Relaxed structures from a DFT study of Zn on Al's site near the interface of amorphous Al2O3 on amorphous InGaZnO4

They can include metastable forms and reference structures, such as a clean host or a free molecule. Learned potentials proposed many of the starting structures, and made any amorphous part.

A periodic cell (Al103Ga40In40O316Zn41, charge +1), relaxed in HSE06:
540
Lattice="11 11 0 -11 11 0 0 0 25.6374" pbc="T T T"
O -3.422 9.436 0.22
O 0.201 9.915 0.231
Ga -2.662 3.706 0.267
Ga -2.615 14.717 0.318
O 0.267 20.917 0.252
O 7.562 9.409 0.382
In 2.532 3.914 0.49
In 2.618 14.946 0.467
O -5.287 7.172 0.644
Zn 6.786 11.179 0.606
Zn 3.556 11.534 0.649
Zn -4.081 11.184 0.67
Zn -7.469 11.52 0.68
Ga -5.297 5.3 1.099
O -2.051 5.298 1.072
In -0.095 6.102 1.122
In -7.408 7.512 1.062
In 3.414 7.5 1.059
In -1.613 9.034 1.087
Ga -5.371 16.045 1.11
O -1.942 16.296 1.067
In 0.01 17.119 1.142
O 1.408 18.712 1.114
In -1.557 20.067 1.118
O 3.831 5.405 1.229
O 1.274 7.71 1.16
O -5.22 14.119 1.169
O 5.851 14.241 1.225
O 3.847 16.394 1.268
O -1.924 2.661 1.622
O -7.646 9.788 1.584
O 3.31 9.786 1.562
O -7.94 13.195 1.639
O 3.062 13.211 1.613
O -1.886 13.642 1.626
Zn 0.034 13.859 1.639
Zn -0.026 2.875 1.65
O 0.408 11.925 1.736
O 0.391 0.953 1.751
Zn -9.521 9.638 1.836
Zn 1.436 9.703 1.808
O 0.923 4.469 2.18
O 5.67 11.287 2.218
O 0.958 15.454 2.166
O -5.198 11.234 2.314
O -1.346 7.489 2.547
O -2.192 10.541 2.498
O -1.311 18.492 2.534
O 8.863 10.498 2.609
Ga -5.192 13.035 2.597
Ga 5.816 13.065 2.578
O -4.614 16.569 2.761
O -4.608 5.559 2.881
Zn -2.551 5.754 2.948
Zn -2.518 16.775 2.906
O 4.406 7.689 2.954
O -6.677 7.684 3.067
Ga -0.623 11.269 3.101
Ga 10.422 11.281 3.152
In 4.325 9.896 3.396
Ga -8.139 13.003 3.44
Ga 2.87 13.003 3.417
Zn -2.155 2.797 3.539
O 0.419 9.707 3.498
In -6.708 9.847 3.471
Zn -2.131 13.828 3.537
O 0.452 20.69 3.505
O 1.145 6.715 3.724
O 1.119 17.685 3.675
O 7.173 12.935 3.813
O -3.815 13.003 3.802
Ga -0.206 7.943 3.94
O 4.625 13.63 3.899
O -6.38 13.655 3.884
Ga 1.396 15.843 3.949
Ga 1.376 4.867 3.966
Zn 5.041 15.633 4.013
Zn -5.951 15.68 4.013
Ga -0.205 18.929 3.955
O -8.074 11.326 4.122
O 2.926 11.323 4.088
Zn 2.99 7.099 4.226
In -3.589 10.875 4.165
O -1.71 15.537 4.245
O -1.702 4.497 4.268
In -4.959 7.308 4.296
In 6.07 7.37 4.317
In 7.517 10.88 4.293
O 1.656 13.976 4.343
Zn 2.925 18.086 4.272
O 1.663 2.996 4.359
O -4.949 9.364 4.42
O 6.086 9.418 4.352
O 3.25 5.161 4.539
O -0.876 12.438 4.493
O -0.882 1.426 4.552
O 3.248 16.147 4.562
O -3.088 6.878 5.027
Zn -9.356 10.143 5.043
Zn 1.67 10.137 5.014
O -3.08 17.91 5.043
O -7.986 8.802 5.131
O 3.07 8.812 5.073
O -2.219 10.059 5.529
Ga -5.289 13.384 5.519
Ga 5.715 13.352 5.541
O 6.215 15.143 5.536
O -4.789 15.18 5.51
Zn 0.12 2.902 5.657
O -0.349 8.088 5.733
O 8.818 10.083 5.714
Zn 0.153 13.935 5.672
O -0.319 19.063 5.738
O 0.865 4.886 5.873
O -4.411 11.863 5.947
O 0.878 15.88 5.857
In -2.737 4.986 5.968
O 6.647 11.877 6.037
In -2.728 16.003 5.961
O -5.918 6.798 6.125
O 5.062 6.826 6.098
In 2.788 4.005 6.355
In 2.804 15.015 6.366
In -1.193 11.525 6.512
In -2.317 8.211 6.576
O -6.857 13.296 6.577
O 4.135 13.296 6.584
Zn 0.312 6.528 6.709
O 0.868 10.715 6.707
Zn 0.325 17.499 6.725
In -2.247 19.208 6.696
O -10.099 10.705 6.752
In 9.847 11.502 6.761
In -7.09 8.263 6.942
In 3.902 8.305 6.931
O -1.254 13.59 7.037
O -1.259 2.59 7.097
Zn -8.249 11.905 7.11
Zn 2.744 11.913 7.119
O 1.494 2.514 7.176
O 1.503 13.525 7.189
O -6.813 10.361 7.304
O 4.177 10.386 7.309
Zn -5.35 5.378 7.41
O -1.577 6.294 7.37
Zn -5.357 16.394 7.39
O -1.561 17.232 7.37
O 1.767 7.694 7.596
O 1.809 18.63 7.599
In -4.615 10.802 7.677
O -3.554 4.444 7.805
O -3.926 8.797 7.802
O 7.058 8.788 7.835
In 6.454 10.816 7.777
O -3.567 15.426 7.785
Ga 0.844 9.299 7.918
Ga 0.869 20.23 7.893
O 3.996 4.477 7.974
O 3.994 15.482 7.999
O -2.551 11.413 8.157
O 8.477 11.418 8.403
In -2.906 13.548 8.506
Ga -6.579 13.707 8.549
O -0.833 19.876 8.484
O -0.844 9.054 8.644
In 8.077 13.572 8.553
Ga 4.394 13.71 8.555
O -4.911 12.881 8.655
O 6.069 12.905 8.66
In 0.255 3.038 8.801
In 0.254 14.012 8.813
Zn -2.433 5.545 9.013
O -6.774 8.304 9.041
O 4.217 8.318 9.036
Zn -2.426 16.487 9.022
O -7.649 12.146 9.096
O 3.33 12.165 9.117
Ga -7.096 10.192 9.195
Ga 3.899 10.216 9.194
O -5.072 6.094 9.306
O 5.913 6.099 9.278
O -9.012 9.731 9.341
O -0.029 1.066 9.447
O 1.991 9.759 9.354
O -0.021 12.078 9.528
O -1.534 3.841 9.648
Zn 2.271 7.588 9.573
In -4.687 8.131 9.64
O -1.554 14.772 9.641
Zn 2.261 18.564 9.583
In 6.308 8.124 9.666
O -5.283 10.37 9.797
O 5.683 10.408 9.843
O 1.656 3.912 10.024
In -1.625 10.928 9.995
O 1.662 14.903 10.022
Zn -9.325 11.507 10.068
Zn 1.675 11.501 10.147
Ga -1.016 18.924 10.083
O -2.666 7.086 10.23
Ga -0.994 7.918 10.156
O -2.666 18.045 10.216
Ga 4.703 5.289 10.373
O 0.497 6.927 10.399
In 9.398 11.206 10.434
O -6.498 14.434 10.363
O 4.508 14.422 10.386
Ga 4.704 16.283 10.394
O 0.481 17.937 10.406
Zn -4.855 12.232 10.557
Zn 6.042 12.336 10.573
O -2.906 12.497 10.596
O 7.975 12.718 10.676
O 3.215 6.414 10.776
O 3.221 17.416 10.781
Ga 2.859 3.024 11.182
Ga 2.85 14.027 11.204
O -1.239 9.383 11.318
O -1.258 20.36 11.281
In 1.204 5.339 11.624
In 1.179 16.331 11.611
In -1.836 3.051 11.716
O -8.839 12.409 11.664
O 2.167 12.417 11.721
In -1.803 13.839 11.742
O -7.606 9.361 11.849
O 3.388 9.353 11.865
O 5.441 5.926 12.031
Zn -3.492 6.36 11.987
Ga -6.773 7.514 11.995
Ga 4.22 7.515 11.989
O -5.098 8.473 11.978
O 5.898 8.472 11.959
Zn -3.443 17.262 11.965
O -5.569 5.929 12.054
O -5.749 12.222 12.238
O -0.037 3.691 12.299
O 5.228 12.219 12.285
O -0.052 14.686 12.27
Zn -6.002 10.332 12.411
Zn 5.01 10.325 12.387
O -2.883 15.511 12.404
O -0.905 1.023 12.515
O 2.827 4.232 12.539
O -2.897 4.633 12.462
O 2.833 15.265 12.529
O -0.872 12.086 12.808
Ga 0.9 1.25 12.97
Ga -1.204 8.966 13.123
Ga 0.95 12.265 13.079
Ga -1.2 19.902 13.081
O -2.704 7.795 13.241
O -2.7 18.747 13.214
Ga -8.718 9.111 13.322
Zn 4.35 4.893 13.431
O 0.54 8.292 13.443
Ga 2.291 9.116 13.351
O 0.542 19.267 13.423
O 3.262 7.348 13.523
Zn 4.35 15.886 13.459
O 3.26 18.369 13.527
O 0.584 5.626 13.648
Ga -5.07 13.041 13.698
Ga 5.953 13.03 13.72
O 0.589 16.609 13.655
Ga 6.686 8.427 13.766
Ga -4.32 8.457 13.794
O -3.22 13.182 13.789
O 7.815 13.201 13.783
O -9.507 10.748 13.873
O 1.544 10.752 13.938
O -5.126 14.846 14.036
O 5.88 14.83 14.039
Al 0.058 4.011 14.098
Al -3.263 4.091 14.096
O -4.77 10.203 14.088
O 6.267 10.181 14.074
Al 0.066 14.991 14.056
Al -3.241 15.05 14.067
O 0.851 2.426 14.335
O 1.014 13.531 14.359
O 9.502 9.968 14.544
O -1.509 9.954 14.622
Al 0.642 6.991 14.663
Al 0.65 17.978 14.658
In -1.698 12.08 14.805
In 9.31 12.083 14.767
O -1.581 3.84 14.862
O -1.55 14.803 14.851
O -3.552 5.6 15.078
O -7.923 9.245 15.114
O 3.113 9.224 15.128
O -3.518 16.567 15.05
O -5.266 7.629 15.247
O 5.748 7.586 15.219
Al -7.369 7.521 15.338
Al 3.641 7.496 15.331
O 4.123 5.685 15.35
O -5.701 12.46 15.379
O 5.346 12.452 15.41
O 4.125 16.711 15.36
O -0.801 7.24 15.627
Al -9.101 10.451 15.618
O -0.806 18.255 15.593
Al 1.952 10.435 15.68
Al -4.83 10.949 15.684
Al 6.205 10.922 15.676
O 3.051 3.384 15.804
O 1.972 6.769 15.753
Al -5.17 16.667 15.81
O 1.97 17.778 15.76
Al -5.184 5.712 15.863
O 3.088 14.41 15.86
O 0.668 4.256 16.021
Al -1.186 19.993 16.014
Al 1.377 2.51 16.068
Al 2.444 5.038 16.07
Al -2.367 6.505 16.078
Al -1.164 8.979 16.071
Al 1.425 13.531 16.104
O 0.678 15.273 16.12
Al 2.457 16.055 16.105
Al -2.358 17.498 16.06
O -3.193 11.34 16.229
O 7.847 11.311 16.221
O -8.786 11.991 16.307
O 2.251 12 16.333
O -2.811 8.261 16.386
O 8.184 8.259 16.351
O 0.47 9.659 16.396
Al -6.421 13.768 16.413
Al 4.603 13.758 16.448
O 0.438 20.681 16.373
O -0.505 1.877 16.47
O -0.464 12.883 16.49
Al -1.209 3.574 16.673
Al -1.163 14.592 16.67
O 5.543 9.739 16.784
O -5.477 9.772 16.814
O -5.262 15.098 16.788
O 5.737 15.117 16.805
Al -4.492 8.239 16.944
Al 6.506 8.199 16.926
O -2.075 5.151 17.213
O -2.919 13.836 17.249
O -2.054 16.161 17.209
O -7.05 7.679 17.3
O 3.967 7.659 17.284
O 8.06 13.817 17.255
O -4.354 6.411 17.387
O -4.329 17.371 17.363
Al -3.724 4.334 17.639
Al -3.72 15.349 17.624
O -8.288 10.179 17.721
O 2.723 10.155 17.705
O 2.501 5.2 17.839
Al -6.829 9.326 17.845
Al 4.192 9.313 17.818
Al -3.115 12.183 17.776
Al 7.896 12.154 17.775
O -6.738 12.949 17.933
O 2.526 16.221 17.875
O 1.521 2.587 18.048
O 4.287 12.928 17.96
Al 0.986 9.581 18.11
Al -8.389 12.056 18.141
O 1.548 13.585 18.077
Al 0.974 20.591 18.085
Al 2.633 12.046 18.169
Al 2.735 6.864 18.314
Al 2.731 17.884 18.344
O -0.68 3.529 18.494
O -0.672 14.529 18.502
Al -0.123 1.807 18.648
O 1.378 7.935 18.575
O -0.803 9.102 18.584
O 6.481 11.525 18.643
Al -0.121 12.797 18.606
Al 1.158 15.308 18.644
O 1.375 18.957 18.573
O -0.796 20.103 18.588
Al 1.169 4.301 18.67
O -4.274 8.518 18.724
O 6.717 8.473 18.71
O -4.534 11.589 18.657
O -1.689 11.822 18.743
O -10.153 11.219 18.836
O 0.863 11.223 18.826
O 9.316 11.839 18.768
O 0.137 5.741 18.948
O 0.136 16.754 18.94
Al -1.541 5.058 19.22
Al -3.795 6.806 19.15
Al -1.533 16.058 19.207
Al -3.782 17.783 19.151
O -3.534 4.767 19.342
O -2.055 6.843 19.308
Al -0.308 7.442 19.281
O -3.54 15.75 19.347
O -2.049 17.839 19.322
Al -0.301 18.451 19.289
Al -5.918 12.546 19.477
Al 5.107 12.476 19.494
O -6.464 9.37 19.631
O 4.564 9.37 19.596
Al -1.548 10.313 19.643
Al 9.508 10.325 19.653
Al -4.647 9.999 19.781
Al 6.395 9.971 19.786
O 3.523 6.698 19.896
O 3.373 11.817 19.911
O -7.691 11.905 19.898
O 3.472 17.738 19.95
O 0.468 1.95 20.446
O 1.96 4.232 20.352
O -5.041 6.417 20.365
O 5.991 6.407 20.398
O 0.429 12.936 20.434
O 5.994 13.834 20.399
O 1.887 15.24 20.354
O 8.019 10.149 20.471
O -3.038 10.188 20.489
O -5.09 13.861 20.5
Al -6.162 7.783 20.737
Al 4.872 7.795 20.672
Al -10.021 11.229 20.718
Al 0.906 11.225 20.713
O 1.939 9.753 20.799
Al -4.823 15.66 20.829
Al 6.158 15.651 20.773
O -1.235 4.722 20.949
O -8.951 9.769 20.857
Al 3.651 10.325 20.949
Al -7.266 10.48 20.941
O -5.45 11.392 20.878
O 5.675 11.377 20.927
O -1.257 15.725 20.944
O 0.048 7.496 21.014
O 0.091 18.493 21.022
Al 2.968 5.513 21.068
O -0.627 10.421 21.093
Al 2.962 16.47 21.061
O -0.559 21.422 21.099
O 6.223 8.808 21.427
Al 1.328 3.016 21.485
O -4.834 8.821 21.462
Al 1.29 13.998 21.47
O 4.389 15.545 21.632
Al 1.602 8.183 21.748
Al 6.697 12.736 21.685
O 4.406 4.728 21.821
Al 0.04 5.798 21.799
O 3.591 8.353 21.82
Al -4.432 12.678 21.816
Al 0.062 16.778 21.787
Al 1.654 19.179 21.772
O -7.403 8.25 22.001
O 1.814 6.329 22.109
Al -3.424 9.632 22.114
Al 7.607 9.668 22.114
O 1.822 17.279 22.138
O -2.77 13.367 22.242
O 8.296 13.432 22.193
O -3.84 4.846 22.308
Al -2.128 4.227 22.408
Al -2.108 15.194 22.4
O -3.816 15.888 22.386
O -9.987 11.499 22.532
O 0.97 11.473 22.522
O 2.668 13.449 22.509
O -8.284 13.474 22.523
O 0.473 4.01 22.631
O 0.405 14.961 22.62
O 3.832 10.92 22.732
O -7.14 10.931 22.751
Al -0.432 10.248 22.864
Al 4.158 14.305 22.875
Al -0.383 21.276 22.875
O -1.978 9.075 22.976
O 9.06 9.111 22.992
O -4.015 11.121 22.998
O 7.244 11.272 22.972
O 5.561 13.193 23.046
Al -6.849 14.389 22.956
O -1.227 5.947 23.078
O -5.396 13.399 23.147
O -1.178 16.941 23.095
O 0.721 8.869 23.264
Al 2.435 11.84 23.297
Al -8.524 11.861 23.314
O 0.744 19.863 23.279
Al 5.438 11.213 23.54
O -5.992 6.442 23.595
Al -6.864 7.909 23.623
Zn 4.039 8.525 23.623
Al -4.454 5.74 23.713
Al -1.75 7.463 23.742
Al -5.654 10.799 23.71
Al -1.611 18.503 23.721
Al 8.582 12.587 23.767
Al -2.337 12.702 23.847
Al -4.265 16.751 23.853
O 5.666 9.484 24.076
O -3.322 18.208 24.147
O -1.686 3.555 24.191
O -3.437 7.135 24.178
O -5.632 9.109 24.233
O -1.038 11.528 24.159
O 9.991 11.535 24.171
O -1.695 14.535 24.196
Al 0.087 3.913 24.314
O 5.173 6.629 24.269
Al 0.106 14.912 24.32
O 4.114 14.487 24.631
O -6.908 14.489 24.721
O 2.831 19.067 24.76
O 2.722 8.162 24.863
Al 0.957 8.422 25.018
Al 6.662 8.399 24.959
O -8.868 11.532 24.966
O 2.116 11.52 24.956
Al -5.303 13.54 25.022
Al 1.051 19.414 25.019
O -4.336 4.568 25.085
Al 5.735 13.711 25.083
O 0.99 5.121 25.209
O -0.782 7.659 25.217
Al -4.443 8.196 25.181
O -5.818 11.759 25.208
O 5.176 11.906 25.191
O -3.505 12.938 25.185
O 7.49 12.972 25.15
O -4.236 15.622 25.215
O 1.037 16.1 25.198
O -0.707 18.673 25.235
O 0.537 13.547 25.33
O 0.588 2.574 25.351
Al 0.421 0.747 25.506
Al 0.407 11.732 25.487
O 5.524 7.122 25.623
